Simulation summary

| Formula | Space group | Case | Functional | Remark | Result |
|---|---|---|---|---|---|
| amorphous indium gallium zinc oxide with an atomic ratio of In:Ga:Zn = 3:1:1 | - | O atom (bonded to 2 In and 2 Zn; to 2 In and 1 Zn without the defect; 2.61 Å from the defect) at an O vacancy (charge 0; the missing O was bonded to 2 In and 2 Zn; nearest metals Zn at 1.5 Å, In at 1.9 Å, In at 2.3 Å, Zn at 2.3 Å and Zn at 3.5 Å) | HSE06 on r2SCAN geometries | such values missed their lab check; a learned potential made the glass; it may ionize in a larger cell | ¹⁷O QCC (C_Q) 3.48 MHz |
| amorphous ternary oxide containing gallium and zinc in a mole ratio of 2 to 1 | - | O atom (bonded to 2 Ga and 1 Zn; 3.19 Å from the defect) at an O vacancy holding one H (charge +1; as H on metal; the missing O was bonded to 2 Ga and 1 Zn; nearest metals Ga at 1.9 Å, Zn at 2.0 Å, Ga at 2.5 Å, Ga at 2.5 Å and Zn at 3.5 Å) | r2SCAN meta-GGA | not checked against measurements; a learned potential made the glass; includes a lasting rearrangement of the glass; without the cell's charged background, about 0.2 eV higher per unit of positive charge; with the core hole its sign may differ | O 1s BE shift (initial state only) vs. mean O BE of the defect-free film 0.12 eV; ΔEB(O 1s, initial state) with respect to the same site in the defect-free cell 0.36 eV |
| short-circuited W(110)/Pca2_1-ZrO₂(001)/W(110) heterostructure | - | 8 cation planes thick, bcc W strained to fit the film, abrupt single-domain model, polarization counted from cubic fluorite, with 1/2 N added for each outermost cation at its top interface, polarized away from the top interface, at the interface that the polarization points away from | r2SCAN+rVV10 | not checked against measurements | largest outward offset of the film's O from its terminal cation layer 1.63 Å |
| 4H-SiC | - | pair made of Ti replacing Si and P replacing C, 4H polytype, charge 0, spin 1/2, on the quasi-cubic site of C and the quasi-cubic site of Si, about Cs symmetry, nucleus: P with 3 Si at 2.15 to 2.16 Å and 1 Ti at 2.36 Å, part of the defect, 2.36 Å from the atom with the most spin | DD-PBE0 on HSE06 geometries | not fully relaxed; the isotropic part lacks core polarization | A_iso(³¹P) -59.6 MHz; anisotropic part of the ³¹P hyperfine tensor, (A∥ − a_iso)/2 0.65 MHz |
| Ge(111)-Cl surface with 3.2 nm⁻² of additional adsorbed Cl on top of one Cl per top Ge atom | - | removal of one surface atom as GeCl2(g), 1.25 nm^2 surface supercell | rev-vdW-DF2//r2SCAN+rVV10 | not checked against measurements; a rebuilt layer, which a real surface needn't reach; an upper bound | removal energy at the easiest site found, with any ligands taken from the surface 0.63 eV |
| low-density amorphous InGaZnO₄ (4.75 g/cm³) | - | O atom (bonded to 1 Ga and 2 Zn; to 1 In, 1 Ga and 2 Zn without the defect; 3.29 Å from the defect) at two interstitial H from a split H2 (charge 0; as one H on metal and a hydroxyl; the metals nearest to either H are Zn at 1.6 Å, Ga at 2.5 Å, Zn at 2.5 Å, Ga at 3.2 Å and In at 3.7 Å) | LAK on r2SCAN geometries | such values missed their lab check; a learned potential made the glass | ¹⁷O QCC (C_Q) 3.38 MHz |
| free-standing (01-11) La₂O₃ slab (hexagonal, P-3m1) comprising 6 cation layers | - | orientation referred to a 3.9 Å × 3.9 Å × 6.1 Å cell, 2×1 periodic cell, after adsorption of 3 HF per 55 Å² on each face | PBEsol on r2SCAN+rVV10 geometries | not checked against measurements; sensitive to the arrangement of H | absolute electrostatic potential energy difference between the vacuum regions on either side of the slab 0.01 eV |
| amorphous ternary oxide containing indium and gallium in a mole ratio of 2 to 1 | - | O atom (bonded to 3 In; 2.69 Å from the defect) at an O vacancy holding one H (charge -1; as H on metal; the missing O was bonded to 2 In and 2 Ga; nearest metals In at 1.9 Å, Ga at 2.1 Å, In at 2.2 Å, Ga at 2.3 Å and Ga at 3.4 Å) | LAK on r2SCAN geometries | such values missed their lab check; a learned potential made the glass; it may ionize in a larger cell; metals trap two of the electrons, and in HSE06 such forms are almost never as stable as charge +1; includes a lasting rearrangement of the glass | ¹⁷O QCC (C_Q) 5.00 MHz |
| amorphous Si₄O₅N₂ with one added Ti atom | - | charge state +1, averaged over cells | HSE06 on r2SCAN geometries | not checked against measurements; a learned potential made the glass; an electronic state is unsure; a saddle is unconfirmed | activation barrier for moving 10 Å from the ground-state site 2.60 eV |
| Al3Hf | I4/mmm | free-standing 0.63 nm diameter [001] nanowire, D022 structure, 16 atoms per repeat, as Al12Hf4 | r2SCAN meta-GGA | this method missed its lab check on elements' work functions; partly reconstructed from the ideal cut; magnetic here, unlike the bulk, perhaps spuriously; counted from a Fermi level inside its gap | work function 4.05 eV |
| amorphous InGaZn₄O₇ with an amorphous HfO₂ overlayer | - | O atom (bonded to 1 Ga at 1.83 Å and 2 Hf at 2.16 to 2.25 Å; 3.1 Å from the defect's centre; 0.8 Å into the amorphous HfO2 from the interface) at In on Hf's site (charge -1; 0.6 Å into the amorphous HfO2 from the interface) in a stack | PBEsol ΔSCF on HSE06 geometries | atoms' shifts narrowly missed their lab check; one small model of the interface | O 1s BE shift (reference: mean peak position inside the amorphous HfO₂, defect absent) 0.05 eV; initial-state part of ΔEB(O 1s) w.r.t. the mean EB of interior sites in amorphous HfO₂ with the defect absent 0.10 eV; O 1s final-state shift, referenced to the mean peak position in the interior of the pristine amorphous HfO₂ -0.05 eV |
| SiMe3Cl adsorbed on TiN(111), with a full layer of F in the places of the next N | - | adsorbed without dissociation, 1.08/nm² | vdW-DF2 | not checked against measurements; an idealized termination; at best metastable, as a reacted form is lower in r2SCAN+rVV10 | adsorbate binding energy Eb (more negative = stronger binding) -0.36 eV |
| amorphous SiO2 with 4.1 OH per nm² | - | band of the O-H stretch of hydrogen-bonded OH bonded to Si (the lower in wavenumber of 2 such; one mode per cell) at the reacting site before the step O-H* + Si(nPr)(OMe)3 → O-Si(OMe)3* + C3H8, 1.5 nm² cell | DFT (PBEsol) | one small patch, and a learned potential made the glass | d_avg of the bonds involved in the stretching mode 1.000 Å |
| SiH₂F₂(ads) → SiH₂F(ads) + F(ads) on HfSi(210) (Si termination, b < c < a setting) | - | - | r2SCAN+rVV10//rev-vdW-DF2 | not checked against measurements | reaction energy relative to isolated adsorbed species, without coadsorbate interactions 0.01 eV |
| the reactant complex of the gas-phase abstraction YCl3 + CH3 → YCl2 + CH3Cl | - | doublet | PBE0-D3(BJ)//ωB97X-D3(BJ) | not checked against measurements | H_rel (298 K, separated reactants as zero) -51.3 kJ/mol |
| YAl3N4 | Cm | vanadium (V, which isn't a vacancy) on Al's site, an ordered alloy, on the 2a site with 4 N neighbours at a mean 1.95 Å | r2SCAN with HSE06 band edges | this method missed its lab check | highest stable defect charge state 2 e |
| F at the Σ11 (113)[1-10] symmetric tilt grain boundary in fcc Au | - | one solute atom per 0.71 nm² | DFT (PBEsol) | only its sign in r2SCAN was checked against measurements | Rice-Wang ΔW_sep per solute, most favorable free-surface site on either side of the fracture (< 0 embrittling) -1.34 eV |
| a shorted capacitor of wurtzite Al0.67Sc0.33N (0001) between Mo(110) electrodes | - | 8 cation planes thick, ordered alloy with zigzag chains of the rarer cation, bcc Mo strained to fit the film, abrupt single-domain model, with Nb in place of the metal of the electrode's first plane at its top interface, polarized toward the top interface | r2SCAN+rVV10 | not checked against measurements | out-of-plane polarization ratio P_mid-film/P_bulk 102 % |
| SiF₂N(CH₃)₂ on Si/Ti-terminated Ti₅Si₃(0001) | - | - | r2SCAN+rVV10//rev-vdW-DF2 | the same calculation in rev-vdW-DF2 missed its lab check; run without spin, with rev-vdW-DF2's change with spin added; the program warned about an electronic state | E_form relative to CH₄, NH₃, SiH₄, HF and H₂ gases -3.60 eV |
| monoclinic Ga₂O₃ | - | pair made of Mg replacing Ga and In replacing Ga, charge +1, spin 1, on the Ga site with 6 O at a mean 2.00 Å and the Ga site with 6 O at a mean 2.00 Å, about C1 symmetry, nucleus: Ga with 6 O at 1.92 to 2.12 Å, 2.12 Å from the atom with the most spin | DD-PBE0 on HSE06 geometries | the isotropic part lacks core polarization | isotropic hyperfine parameter a(⁶⁹Ga) -18.4 MHz; dipolar hyperfine coupling T(⁶⁹Ga) (A∥ = A_iso + 2T) 0.17 MHz |
| interstitial H near the orthorhombic Hf₀.₅Zr₀.₅O₂(100)/amorphous SiO₂ interface | - | site in a-SiO₂ at 1.8 Å from interface no. 1, bound to 1 O in the +1 state and to 1 Si in the -1 state | HSE06 hybrid DFT | one site in one model; a metastable level; the H stays a proton, with its electrons on the stack's own atoms; this method missed its lab check; includes rebonding | vertical 0→+1 CTL above the VBM of o-Hf₀.₅Zr₀.₅O₂ 3.02 eV; energy gained by relaxing the defect in charge state +1 from the geometry of charge state 0 2.03 eV; offset ΔQ of the potential energy minima in the configuration coordinate diagram, +1/0 7.6 amu^½ Å |
| amorphous ternary oxide containing indium and zinc in a mole ratio of 1 to 1 | - | In atom (neighbours O at 2.12, 2.17, 2.19, 2.20, 2.22 and 2.36 Å; nearest metal Zn at 3.02 Å), defect-free, melt-quenched sample 6 | HSE06 ΔSCF on r2SCAN geometries | not checked against measurements; a learned potential made the glass | In 3d core-level shift (CLS) from the mean In binding energy in the pristine film -0.07 eV |
| wurtzite AlN | P63mc | Co on Al's site, net spin 5 μB at charge +1 and 4 μB at charge 0 | HISS + one-dimensional multiphonon theory with HSE06 coupling | other routes probably dominate; such values missed their lab check badly, and real capture can be far faster | hole-capture cross section of the 0 charge state at room temperature, direct multiphonon process 2.8e-18 cm² |
| single Rh impurity atom in glassy SiOₓ with x = 1.5 | - | charge state +2, EF at midgap, averaged over the lowest-energy site of each cell | r2SCAN meta-GGA | not checked against measurements; the glass is a bond-switching model; the glass settled further in some cells; charge or spin leaves the guest in some cells | solution energy referenced to bulk Rh 3.90 eV; insertion energy relative to an isolated Rh atom -1.51 eV |
| P42/nmc tetragonal ZrO₂ containing 6.25% barium and 6.25% tungsten on the metal sites | - | stress-free, Zr₂₈Ba₂W₂O₆₄ SQS supercell, one configuration | HSE06 on r2SCAN+rVV10 geometries | not checked against measurements; the tetragonal cell is distorted, and is tetragonal only on average | theoretical E_gap (counting any defect levels) 4.32 eV |
| V_O with H and F added, near the amorphous HfO₂/amorphous SiO₂ interface | - | a-HfO₂ side of interface 1, d = 0.3 Å | r2SCAN meta-GGA | one site in one model; the glass itself may hold the carrier; the same calculation in HSE06 missed its lab check | Fermi level above the amorphous HfO₂ VBM at which charge states 0 and -2 have equal formation energy 3.95 eV |
| reaction Sc(MeCp)3* → Sc(MeCp)2* + (MeCp)* on Al/Sc-terminated Al3Sc(111) precovered with 3.4 C2H5 per nm² | - | cell cross-section 2.03 nm^2 | harmonic transition-state theory on optB88-vdW//rev-vdW-DF2 | the same calculation in rev-vdW-DF2 missed its lab check on clean surfaces' barriers; the barrier may be too high, as the path starts above the reactants' lowest state; only an estimate, as no saddle converged; may be too fast, as any rise to the separated fragments isn't counted | log10 of the reactive sticking coefficient at 300 °C, neglecting site blocking by the layer -9.9 |
| bare Rh(111) substrate | - | ordered monolayer of the phosphonic acid C10H6F17O3P (R-PO(OH)2 → RPO3* + H2, R = 1H,1H,2H,2H-perfluorodecyl), molecules packed at 2.68 per nm², 1 to a cell | optB88-vdW on rev-vdW-DF2 geometries | not checked against measurements | per-molecule reaction energy ΔEr (from the uncoated surface and gaseous reactant, ΔEr < 0 favorable) -1.99 eV |
| magnesium grain boundary diffusion in fcc copper at the Σ9 (221)[1-10] symmetric tilt GB | - | - | DFT (PBEsol) | the same calculation in r2SCAN missed its lab check; may depend on the cell's width | Mg interstitial(cy) migration barrier along [1-10] 0.59 eV; Mg interstitial(cy) migration barrier along [11-4] 0.86 eV |
| Si-I | - | pair made of a substitutional S dopant and a substitutional Au dopant, charge 0, spin 1/2, about Cs symmetry, nucleus: S with 3 Si at 2.31 Å and 1 Au at 2.77 Å, part of the defect, 2.77 Å from the atom with the most spin | HSE06 hybrid DFT | the isotropic part lacks core polarization | A_iso(³³S) -1.10 MHz; b(³³S) [A∥ = a + 2b] 0.50 MHz |
| vacant O site with N introduced at the defect near the boundary between Si₄O₅N₂ and (001)-oriented Si | - | a-Si₄O₅N₂ side of interface 1, d = 0.3 Å | HSE06 hybrid DFT | one site in one model | net spin moment, q = -1 0.00 μB; shortest bond length of the N atom, to Si, charge state -1 1.616 Å; intrinsic atomic orbital (IAO) partial charge of N in charge state -1 -1.18 e |
| theta-Al₂O₃ | - | pair made of an Al vacancy and N replacing O, charge -2, spin 1, on the Al site with 4 O at a mean 1.77 Å and the O site with 3 Al at a mean 1.83 Å, about Cs symmetry, nucleus: O with 4 Al at 1.81 to 2.09 Å, 2.44 Å from the atom with the most spin | r2SCAN on HSE06 geometries | - | e²qQ/h for ¹⁷O -1.44 MHz; local spin population from Voronoi analysis 0.077 electrons |